Calculated properties

the reaction Co(Me-amd)2(g) + 2/3 Si3H8(g) → CoSi2(s) + 2 CH3CHNCH3(g) + 2 HCN(g) + 11/3 H2(g), Me-amd: N,N'-dimethylacetamidinate by optB88-vdW//rev-vdW-DF2 (remark: this method missed its lab check, putting depositions too far uphill) → ΔE_rxn (electronic) 1.05 eV, Gibbs free energy change at 200 °C for gaseous reactants and products each at 1 bar -3.10 eV, Gibbs free energy change at 300 °C for gaseous reactants and products each at 1 bar -3.84 eV, Gibbs free energy change at 400 °C for gaseous reactants and products each at 1 bar -4.58 eV
reaction 3 HfCpCl3(g) + 11/2 (CH3)2NNH2(g) → Hf3N4(s) + 3 CpH(g) + 11/2 CH3NCH2(g) + 3/2 H2(g) + 1/2 N2(g) + 9 HCl(g) + 1/2 NH3(g) by optB88-vdW//rev-vdW-DF2 (remark: this method missed its lab check, putting depositions too far uphill) → ΔE_rxn (electronic) 7.20 eV, Gibbs free energy change at 200 °C for gaseous reactants and products each at 1 bar -2.28 eV, Gibbs free energy change at 300 °C for gaseous reactants and products each at 1 bar -3.85 eV, Gibbs free energy change at 400 °C for gaseous reactants and products each at 1 bar -5.43 eV
net deposition reaction MoF5 (g) + 39⁄4 SiH2Cl2 (g) -> MoSi2 (s) + 5⁄4 SiF4 (g) + 13⁄2 SiHCl3 (g) + 13⁄2 H2 (g) by RPBE//rev-vdW-DF2 (remark: this method missed its lab check, putting depositions too far uphill) → ΔE_rxn (electronic) -6.55 eV, Gibbs free energy change at 200 °C for gaseous reactants and products each at 1 bar -7.71 eV, Gibbs free energy change at 300 °C for gaseous reactants and products each at 1 bar -7.91 eV, Gibbs free energy change at 400 °C for gaseous reactants and products each at 1 bar -8.12 eV
the reaction Ni(iPr-dad)2(g) + 1/2 Si2Cl6(g) + 7/2 H2(g) → NiSi(s) + 4 CH3CCH(g) + 2 C2H4(g) + 3 HCl(g) + 4 NH3(g), iPr-dad: 1,4-diisopropyl-1,4-diazabutadiene by rev-vdW-DF2 (remark: this method missed its lab check, putting depositions too far uphill) → ΔE_rxn (electronic) 9.46 eV, Gibbs free energy change at 200 °C for gaseous reactants and products each at 1 bar 2.28 eV, Gibbs free energy change at 300 °C for gaseous reactants and products each at 1 bar 0.86 eV, Gibbs free energy change at 400 °C for gaseous reactants and products each at 1 bar -0.55 eV
reaction 5 Al(CH3CH(CH2)CH3)3(g) + Ni(Me-amd)2(g) → NiAl3(s) + 2 Al(CH3CH(CH2)CH3)2(Me-amd)(g) + 11 CH3C(CH2)CH3(g) + 11/2 H2(g), Me-amd: N,N'-dimethylacetamidinate by rev-vdW-DF2 (remark: this method missed its lab check, putting depositions too far uphill) → ΔE_rxn (electronic) 1.99 eV, Gibbs free energy change at 200 °C for gaseous reactants and products each at 1 bar -8.08 eV, Gibbs free energy change at 300 °C for gaseous reactants and products each at 1 bar -9.87 eV, Gibbs free energy change at 400 °C for gaseous reactants and products each at 1 bar -11.66 eV
deposition of TiSi2(s) from TiCl4(g) and 8 SiH2I2(g), releasing 4 SiI4(g), 2 SiCl2(g) and 8 H2(g) by RPBE//rev-vdW-DF2 (remark: this method missed its lab check, putting depositions too far uphill) → ΔE_rxn (electronic) 3.46 eV, Gibbs free energy change at 200 °C for gaseous reactants and products each at 1 bar 1.03 eV, Gibbs free energy change at 300 °C for gaseous reactants and products each at 1 bar 0.60 eV, Gibbs free energy change at 400 °C for gaseous reactants and products each at 1 bar 0.15 eV
reaction NiCp2(g) + 5 H2(g) → Ni(s) + 5 C2H4(g) by RPBE//rev-vdW-DF2 (remark: this method missed its lab check, putting depositions too far uphill) → ΔE_rxn (electronic) -1.82 eV, Gibbs free energy change at 200 °C for gaseous reactants and products each at 1 bar -1.21 eV, Gibbs free energy change at 300 °C for gaseous reactants and products each at 1 bar -1.23 eV, Gibbs free energy change at 400 °C for gaseous reactants and products each at 1 bar -1.23 eV
reaction 3/2 Mo2N(s) + MoOCl4(g) → 2 MoCl2(s) + 1/2 MoO2(s) + 3/2 MoN(s) by rev-vdW-DF2 (remark: this method missed its lab check, putting depositions too far uphill) → ΔE_rxn (electronic) -2.95 eV, Gibbs free energy change at 200 °C for gaseous reactants and products each at 1 bar -1.67 eV, Gibbs free energy change at 300 °C for gaseous reactants and products each at 1 bar -1.42 eV, Gibbs free energy change at 400 °C for gaseous reactants and products each at 1 bar -1.17 eV